Cu(111) (bare) versus SiOCH, represented by methylated amorphous SiO2 with 2.8 Si–CH3 and 1.4 OH per nm², initial uptake of bis(2,4-dimethylpentadienyl)ruthenium with no inhibitor, 10 Pa precursor partial pressure
functional: transition-state theory on optB88-vdW//r2SCAN+rVV10 (no better than guessing on published processes)
remark: r2SCAN+rVV10 missed its lab check on sticking probabilities; first steps on ideal surfaces, not a film's selectivity; one patch of a glass that a learned potential made; the slab may have a lower form; this approach missed its lab check on selectivity; uptake on Cu(111) may be too high; uptake on SiOCH may be too low
log10 of the relative uptake rate on Cu(111) versus SiOCH at 150 °C: -0.2
log10 of the relative uptake rate on Cu(111) versus SiOCH at 250 °C: -0.3
log10 of the relative uptake rate on Cu(111) versus SiOCH at 350 °C: -0.2

amorphous Si2N2O with 1.7 NH2, 3.4 OH and 3.4 NH per nm², reaction O-[C3H9Si]* + Hf(NMe2)4 → O-Hf(NMe2)3* + [C3H9Si]NMe2 (Hf(NMe2)4 = tetrakis(dimethylamido)hafnium) at a full inhibitor layer of (dimethylamino)trimethylsilane (bound by SiMe3(NMe2) + H* → SiC3H9* + C2H7N; 2.5 per nm²), less one molecule per cell,, 1.18 nm² cell
functional: HSE06-D3(BJ)//r2SCAN+rVV10
remark: not checked against measurements; from a constrained structure, not a true saddle; its edge-sharing tetrahedra may be unusually reactive; one patch of a glass that a learned potential made; the slab has a lower form
TS energy relative to separated reactants: 1.69 eV
activation energy from the adsorbed state: 2.62 eV

clean Ru(0001), bis(cyclopentadienyl)dimethylhafnium adsorbed on a full inhibitor layer of (dimethylamino)trimethylsilane (bound by SiMe3(NMe2) → SiC5H14N* + ½ H2; 1.9 per nm²), 1.57 nm² supercell, gas pressure 10 Pa
functional: transition-state theory on r2SCAN+rVV10
remark: not checked against measurements; with estimated vibrations
base-10 logarithm of the equilibrium fractional coverage of the intact adsorbate at 250 °C, without reactions: -8.8

clean Cu(111), reaction Ta(NtBu)(NMe2)3 → Ta(NtBu)(NMe2)2* + NMe2* (Ta(NtBu)(NMe2)3 = (tert-butylimido)tris(dimethylamido)tantalum) at a full inhibitor layer of butanethiol (bound by BuSH → C4H9S* + ½ H2; 6.1 per nm²), less one molecule per cell,, lateral cell area: 1.48 nm²
functional: optB88-vdW//r2SCAN+rVV10
remark: not checked against measurements; a surface atom is drawn up, over an unknown barrier; an inhibitor lifts off the surface, over an unknown barrier; an unconfirmed saddle; includes a rearrangement of the surface; the inhibitors move aside, over an unknown barrier
TS energy relative to separated reactants: 1.03 eV
activation energy from the adsorbed state: 1.96 eV
shift of the transition-state energy by the inhibitor, inhibited less uninhibited surface, each at its best site: 1.99 eV

clean W(110), reaction MoOF4 → MoOF3* + F* at a full inhibitor layer of butanethiol (bound by BuSH → C4H9S* + ½ H2; 6.1 per nm²), 1.48 nm² supercell, gas pressure 10 Pa
functional: transition-state theory on r2SCAN+rVV10
remark: not checked against measurements; from a constrained structure, not a true saddle; the adsorbed precursor is ionized, so this holds only at about one per cell; the top may be a constrained point on the way into the layer; with estimated vibrations
log10 of the net rate per site in s⁻¹ at 250 °C, ignoring competing reactions: -3.7
log10 of the net rate per site in s⁻¹ at 400 °C, ignoring competing reactions: -2.8
log10 of the net rate per site in s⁻¹ at 550 °C, ignoring competing reactions: -2.2

a-SiO2 slab with 4.1 surface OH per nm², reaction [C6H5O]* + HfCl4 → Cl* + [C6H5O]HfCl3 at a full inhibitor layer of phenol (bound by phenol + OH* → C6H5O* + H2O; 4.1 per nm²), less one molecule per cell,, lateral cell area: 1.45 nm²
functional: rev-vdW-DF2//r2SCAN+rVV10
remark: not checked against measurements; an unconfirmed saddle; one patch of a glass that a learned potential made; the slab has a lower form
TS energy relative to separated reactants: 0.85 eV
activation energy from the adsorbed state: 1.38 eV

amorphous HfO2 with 6.7 F per nm², tricarbonyl(trimethylenemethane)ruthenium adsorbed on a full inhibitor layer of aniline (bound by aniline → aniline*; 3.3 per nm²), less one molecule per cell,, 1.19 nm² cell
functional: r2SCAN+rVV10
remark: one patch of a glass that a learned potential made; the slab has a lower form
d(O_mol···H_inh), shortest: 2.31 Å
vertical distance of the precursor's Ru above the undisturbed layer's highest heavy atom: -0.5 Å
adsorbate net charge from Bader analysis: -0.01 e

Si(110), with one H on each top Si atom, MoCl5 adsorbed, 1.25 nm² cell, gas at 10 Pa
functional: transition-state theory on HSE06-D3(BJ)//r2SCAN+rVV10
remark: not checked against measurements; its electronic state is in doubt
base-10 logarithm of the equilibrium fractional coverage of the intact adsorbate at 250 °C, without reactions: -7.6

clean Co(0001), reaction Ru(tmm)(CO)3 → Ru(tmm)(CO)2* + CO* (Ru(tmm)(CO)3 = tricarbonyl(trimethylenemethane)ruthenium) at a full inhibitor layer of 3-hexyne (bound by hexyne → C6H9* + ½ H2; 3.4 per nm²), 1.47 nm² supercell, gas pressure 10 Pa
functional: transition-state theory on r2SCAN+rVV10
remark: not checked against measurements; from a constrained structure, not a true saddle; the top is only an upper limit; the top may be a constrained point on the way into the layer; with estimated vibrations
log10 of the frequency factor for reaction of the adsorbed molecule in s⁻¹ at 250 °C: 12.5
log10(k/s⁻¹) from the adsorbed state at 250 °C: -10.2

pristine TiN(100), reaction [C2H3O2]* + Ru(EtCp)(NC4H4) → EtCp* + [C2H3O2]Ru(NC4H4)* (Ru(EtCp)(NC4H4) = (ethylcyclopentadienyl)(pyrrolyl)ruthenium) at a full inhibitor layer of acetic acid (bound by AcOH → C2H3O2* + ½ H2; 5.6 per nm²), lateral cell area: 1.78 nm²
functional: r2SCAN+rVV10
remark: not checked against measurements; from a constrained structure, not a true saddle; its electronic state is in doubt
activation energy from the adsorbed state: 5.18 eV

native oxide of tungsten, modeled as amorphous WO3 with 4.1 OH per nm², reaction O-H* + Hf(NMe2)4 → O-Hf(NMe2)3* + HNMe2 (Hf(NMe2)4 = tetrakis(dimethylamido)hafnium) at a full inhibitor layer of butylphosphonic acid (bound by BuPO3H2 + OH* → PC4H10O3* + H2O; 1.4 per nm²), lateral cell area: 1.46 nm²
functional: r2SCAN+rVV10
remark: an unconfirmed saddle; may be too low, as electrons probably enter the slab's coarsely sampled conduction band; one patch of a glass that a learned potential made
Bader atomic charge of the O atom taking part in the reaction, at the transition state: -1.28 e
Bader atomic charge of the H atom taking part in the reaction, at the transition state: 0.59 e
Bader atomic charge of the Hf atom taking part in the reaction, at the transition state: 2.57 e
Bader atomic charge of the N atom taking part in the reaction, at the transition state: -1.25 e

clean Ta(110) vs. a-Si3N4 bearing 4.3 NH2/nm² and 4.3 NH/nm², initial uptake of MoF6 with no inhibitor, 10 Pa precursor partial pressure
functional: transition-state theory on rev-vdW-DF2//r2SCAN+rVV10 (no better than guessing on published processes)
remark: this method missed its lab check on sticking probabilities; first steps on ideal surfaces, not a film's selectivity; one patch of a glass that a learned potential made; the slab has a lower form; this approach missed its lab check on selectivity; uptake on Ta(110) may be too high
log10 of the relative uptake rate on Ta(110) versus Si3N4 at 250 °C: 2.2
log10 of the relative uptake rate on Ta(110) versus Si3N4 at 400 °C: 2.9
log10 of the relative uptake rate on Ta(110) versus Si3N4 at 550 °C: 3.3